Cl2 over Ir(111) partly covered by a (2×2) O adlayer of one-quarter monolayer in fcc threefold hollows, coverage 0.98 per nm², intact; r2SCAN+rVV10 (remark: at best metastable, as a reacted form is lower in r2SCAN+rVV10); net Bader charge on the adsorbate: -0.26 e; work function change on adsorption: 0.38 eV
the reaction SiC* → C* + Si* on Si-terminated MnP-type RhSi(011) (axes b < a < c); harmonic transition-state theory on r2SCAN+rVV10//rev-vdW-DF2 (remark: the same calculation in rev-vdW-DF2 missed its lab check on barriers); log10 of the backward rate constant in s⁻¹ (300 °C, per site at unit coverages): 9.1
Ta (Im-3m), Mo substituting for Ta at the unstable stacking fault for 1/2[1-11] slip on (110); PBEsol on r2SCAN geometries (remark: not checked against measurements); segregation energy (on the site nearest the fault plane, negative if bound): 0.213 eV; segregation energy (on the lowest site near the fault, negative if bound): 0.003 eV
gas-phase dissociative ionization e⁻ + SiMe(OMe)2 → SiMe(OMe) + OCH3⁺ (rearranged) + 2 e⁻; B2GP-PLYP-D3(BJ)//ωB97X-D3(BJ) (remark: not checked against measurements); thermochemical threshold energy at 0 K: 10.54 eV
MoOBr4 surface species on tetragonal MoSi2(110) with Mo and Si in the outermost layer; RPBE//rev-vdW-DF2 (remark: the same calculation in rev-vdW-DF2 missed its lab check); adsorption energy (negative if bound): -3.54 eV; formation energy (against Mo(s), HBr(g), H2O(g) and H2(g)): -4.49 eV
amorphous Al2O3 with 7.2 OH per nm², surface Al atom (bonded to 5 O, and to F of the adsorbate; 1.8 Å below the adsorbate-free surface's top heavy atom) beside intact adsorbed SF4, coverage 0.90 per nm²; r2SCAN ΔSCF on r2SCAN+rVV10 geometries (remark: its lab check passed, but had no case like this; one small patch, and a learned potential made the glass; the surface is metastable, as it has a lower form; partly dissociated, with a bond stretched by over 18%; at best metastable, as a reacted form is lower); core-level Al 2p3/2 binding-energy shift (relative to the substrate's own line): 0.84 eV; initial-state part of the Al 2p3/2 shift (relative to the substrate's own line): 0.61 eV; final-state (screening) part of the Al 2p3/2 shift (relative to the substrate's own line): 0.23 eV
non-crystalline In-Zn oxide of metal composition In:Zn = 1:2, In atom (neighbours O at 2.09, 2.15, 2.20, 2.25, 2.33 and 2.35 Å; nearest metal Zn at 3.20 Å; 3.96 Å from the defect) at interstitial H (charge 0; as H on metal; nearest metals Zn at 1.8 Å, Zn at 2.0 Å, In at 2.2 Å, Zn at 3.1 Å and Zn at 3.1 Å); HSE06 on r2SCAN geometries (remark: a learned potential made the glass; the structure isn't a minimum in HSE06; this method's Ga and In couplings were 30 to 70% too small in two measured radicals; the isotropic part lacks core polarization; this form is never the stable one in HSE06); isotropic ¹¹⁵In hyperfine coupling: -44.2 MHz; principal ¹¹⁵In hyperfine value (smallest in size): -43.9 MHz; principal ¹¹⁵In hyperfine value (middle in size): -44.2 MHz; principal ¹¹⁵In hyperfine value (largest in size): -44.5 MHz
zinc-blende GaAs (F-43m), H migration by the interstitial mechanism, path: the lowest for long-range travel, charge -1; HSE06 hybrid DFT; migration barrier: 0.96 eV
clean (100) surface of TiN, bis(ethylcyclopentadienyl)ruthenium adsorbed on a full inhibitor layer of trichloro(propyl)silane (bound by Si(nPr)Cl3 → SiC3H7Cl2* + Cl*; 1.7 per nm²), 1.78 nm² cell; r2SCAN+rVV10 (remark: not checked against measurements); molecular adsorption energy (negative if bound): -0.89 eV
Ba-doped polar orthorhombic HfO2 (Pca2₁) with Ba on 6.25% of cation sites and charge-compensating vacancies on 3.12% of O sites, (001) film at +2% biaxial strain, one quasi-random Hf30Ba2O62 cell; r2SCAN+rVV10; volume per cation site: 34.74 Å³; mean polar displacement of the anions from their fluorite sites: 0.266 Å; mean in-plane stress (positive if tensile): 7.3 GPa
additional aluminum atom in the amorphous Si2N2O matrix, charge 0, mean over cells' lowest sites; r2SCAN meta-GGA (remark: this method missed its lab check; a learned potential made the glass; charge or spin leaves the guest in some cells; the guest binds to a flaw of the glass in some cells); distance from Al to its nearest atom: 1.74 Å
Pca2_1 Hf0.5Zr0.5O2(001) ferroelectric capacitor with RuAl(110) top and bottom electrodes in short circuit, 6 cation planes thick, ordered alloy, CsCl-type RuAl strained to fit the film, abrupt single-domain model, polarization counted from cubic fluorite; RPBE on r2SCAN+rVV10 geometries (remark: the same calculation in HSE06 missed its lab check; the film is so thin that its interfaces distort its middle); electron barrier (interface that the polarization points away from): 1.43 eV; electron barrier (interface that the polarization points toward): 1.35 eV; hole barrier (interface that the polarization points away from): 2.72 eV; hole barrier (interface that the polarization points toward): 2.79 eV
Sn2PdLa (Cmcm), r2SCAN structure, axes a < c < b; HSE06 + Boltzmann transport with a constant mean free path (remark: the same calculation in r2SCAN missed its lab check; a component's sign depends on the scattering that is assumed; so anisotropic that a polycrystal's value can lie far from the mean); ordinary weak-field Hall coefficient at 295 K (negative if electron-like) (field along a): 8.39 ×10⁻¹⁰ m³/C; ordinary weak-field Hall coefficient at 295 K (negative if electron-like) (field along b): 1.76 ×10⁻¹⁰ m³/C; ordinary weak-field Hall coefficient at 295 K (negative if electron-like) (field along c): -0.163 ×10⁻¹⁰ m³/C; ordinary weak-field Hall coefficient at 295 K (negative if electron-like) (averaged over directions): 3.33 ×10⁻¹⁰ m³/C
interstitial Na in a bond-switching model of normal-density amorphous SiO2, charge +1, mean over cells; DD-PBE0 on r2SCAN geometries (remark: not checked against measurements; the glass is a bond-switching model); barrier to migrate 10 Å from its lowest site: 0.45 eV
I-covered Ag(111) at a coverage of 4.6 I atoms/nm², starting from the clean surface, reaction 1/2 I2(g) → I(surface), 0.86 nm² cell; r2SCAN+rVV10 (remark: this method missed its lab check); mean reaction energy (from zero up to this coverage): -1.88 eV; mean reaction energy (from 3.5 per nm² up to this coverage): -1.91 eV
SiC (P6_3mc), phosphorus replacing silicon at the carbon-core 90° Shockley partial basal dislocation, 4H polytype, Burgers vector 1/3⟨1-100⟩, line along ⟨11-20⟩, glide plane (0001), core structure: glide set, with the double-period reconstruction, one defect per 12.3 Å of line; r2SCAN meta-GGA (remark: not checked against measurements); transition level above the bulk valence band (+1/-1, at the core): 2.11 eV
zinc-blende-type AlN alloyed with B at a cation fraction of 6.25%, stress-free, one quasi-random Al45B3N48 cell; r2SCAN+rVV10; volume per cation site: 20.17 Å³
zinc-blende AlP, As incorporated on the P sublattice, neutral, 1e20 defects/cm³; r2SCAN + T-matrix and Boltzmann transport (remark: this method missed its lab check); lattice thermal conductivity at 200 K: 91.3 W/(m K); lattice thermal conductivity at 400 K: 48.4 W/(m K); lattice thermal conductivity at 600 K: 33.0 W/(m K)
HBr-adsorbed InP(110) (surface density 4.1 HBr nm⁻², no preadsorbed species), 1.47 nm² cell; r2SCAN+rVV10; mean Bader charge before the modification (surface In bonded to 1 Br of the added atoms): 0.87 e; mean Bader charge after the modification (surface In bonded to 1 Br of the added atoms): 1.12 e; mean length of the intact back bonds to P before the modification (surface In bonded to 1 Br of the added atoms): 2.512 Å; mean length of the intact back bonds to P after the modification (surface In bonded to 1 Br of the added atoms): 2.542 Å
Mo (Im-3m), averaged over orientations, single crystal with fully diffuse surfaces; RPBE + a Boltzmann size-effect model; thin-film resistivity at 295 K (5 nm thick): 11.9 μΩ cm; thin-film resistivity at 295 K (10 nm thick): 8.94 μΩ cm; thin-film resistivity at 295 K (20 nm thick): 7.36 μΩ cm; thin-film resistivity at 295 K (50 nm thick): 6.39 μΩ cm
YSi (Cmcm), vacancy on the Si sublattice; RPBE + dilute-defect thermodynamics with r2SCAN vibrations (remark: the same calculation in r2SCAN missed its lab check on diffusion in compounds); log10 of the equilibrium concentration per lattice site at 400 °C (stoichiometric crystal): -13.8; log10 of the equilibrium concentration per lattice site at 400 °C (0.2 at.% excess Si): -20.8; log10 of the equilibrium concentration per lattice site at 400 °C (0.2 at.% excess Y): -2.4
isolated neutral Fe–Ga atom pair, lowest electronic state found, spin-unrestricted; scalar-relativistic MP2 (remark: unlike r2SCAN's); net number of unpaired spins (1.2 Å apart): 1; net number of unpaired spins (1.3 Å apart): 1; net number of unpaired spins (1.4 Å apart): 1; net number of unpaired spins (1.5 Å apart): 1
bare rutile-phase TiO2(110) slab, top Ti atom (originally bonded to 5 O) carrying 4 CF3COO (the surface has 4 H on its O atoms), 1.15 nm² cell; r2SCAN+rVV10 (remark: a state may be metastable; crowded by its periodic images; sensitive to the slab's thickness); Bader charge of the Ti atom: 2.36 e; total Bader charge of the ligands: -2.79 e; outward displacement of the Ti atom: 2.74 Å; length of the Ti atom's shortest bond to the surface: 1.81 Å; number of the Ti atom's remaining bonds to the surface: 2
an adlayer of atomic H on Rh(111), 1.01 nm² cell; rev-vdW-DF2; work function (1.0 per nm²): 5.44 eV; mean Bader charge per adsorbate (1.0 per nm²): -0.17 e; work function (4.0 per nm²): 5.47 eV; mean Bader charge per adsorbate (4.0 per nm²): -0.17 e; work function (6.0 per nm²): 5.48 eV; mean Bader charge per adsorbate (6.0 per nm²): -0.16 e
substrate-free 1L 1T-ZrSe2 containing an intralayer Zr interstitial; r2SCAN+rVV10 (remark: depends on the cell's size; the same atoms are lower as another defect; not checked against measurements); formation energy when neutral (from hcp Zr): 0.94 eV; formation energy when neutral (Zr-rich): 0.94 eV; formation energy when neutral (Se-rich): 5.42 eV
amorphous SiO2 slab with an areal density of 4.1 OH per nm², etch step (*O)3Si(OH) + HCl(g) → (*O)2SiCl(OH) + *OH (HCl breaking the Si-O back bond), at a site where one Si atom starts bonded to O at 1.59, O at 1.61, O at 1.64, O at 1.65 Å, 1.45 nm² cell; HSE06-D3(BJ)//r2SCAN+rVV10 (remark: not checked against measurements; one patch of a glass that a learned potential made; one site of one small amorphous model; the surface is metastable, as it has a lower form); adsorption energy before reaction (negative if bound): -0.49 eV; reaction energy (from the separated reactants to the product): 0.54 eV; reaction energy (from the separated reactants to the product, at the best site found): -0.72 eV
amorphous In2O3 (a-In2O3), O atom (bonded to 4 In at 2.14 to 2.35 Å), defect-free, quenched sample 1; LAK on r2SCAN geometries (remark: such values missed their lab check; a learned potential made the glass); quadrupole coupling C_Q of ¹⁷O: -2.06 MHz
free-standing (010) slab of monoclinic (P21/c) Hf0.5Zr0.5O2 with 6 cation layers, Hf and Zr in alternate planes, at -1.5% biaxial strain, bare; r2SCAN+rVV10 (remark: not checked against measurements); mean bond length of O bound to 2 cations (at the face with the lower vacuum level): 1.97 Å; mean Bader charge of O bound to 2 cations (at the face with the lower vacuum level): -1.24 e; mean bond length of O bound to 4 cations (at the face with the lower vacuum level): 2.21 Å; mean Bader charge of O bound to 4 cations (at the face with the lower vacuum level): -1.37 e
β-Ga2O3 (C2/m), Li on Ga's site, on the Ga site with 4 O neighbours at a mean 1.84 Å, net spin 2 μB at charge 0 and 1 μB at charge -1; DD-r2SCAN (remark: from an extrapolated curve; such barriers missed their lab check, and real ones can be far lower); classical capture barrier from the configuration-coordinate curves (electron capture at charge 0): 0.68 eV
AlTi (P4/mmm), freestanding 0.95-nm-diameter nanowire oriented along the [001] direction, indices of the four-atom cell, 18 atoms per repeat, as Al9Ti9, 300 K, current along the wire; PBEsol on rescaled r2SCAN geometries (remark: not checked against measurements); ballistic conductance: 4.41 G₀; ballistic conductance per cross-sectional area: 0.486 ×10¹⁵ S/m²; ratio to the bulk's ballistic conductance per area: 0.655; ratio to the bulk's conductivity (at the same constant relaxation time): 0.299; share of the ballistic conductance in the majority spin channel: 47 %
amorphous phase of In-Ga-Zn-O with 1:3:2 cation stoichiometry, Zn atom (bonded to 4 O; 2.84 Å from the defect) at interstitial H (charge -1; as a hydroxyl; nearest metals Zn at 2.4 Å, Zn at 2.5 Å, Zn at 2.8 Å, In at 2.9 Å and Ga at 2.9 Å); r2SCAN meta-GGA (remark: such values missed their lab check; a learned potential made the glass; metals trap two of the electrons, and in HSE06 such forms are almost never as stable as charge +1); quadrupole coupling C_Q of ⁶⁷Zn: 13.1 MHz; field-gradient asymmetry η: 0.73
the gas-phase reaction SeCl(NEtMe) → SeCl + NEtMe; r2SCAN-D4//PBE0-D3(BJ) (remark: not checked against measurements); bond dissociation enthalpy at 298 K: 215.1 kJ/mol